Calculated properties

Ga$_{2}$CaSr$_{2}$As$_{4}$ (C2/m), at the lattice parameters of Sr$_{2}$CaIn$_{2}$As$_{4}$ by DFT (r2SCAN) (remark: doubtful: the gap is so narrow that the bands may be crossed or inverted) => theoretical smallest direct gap 0.133 eV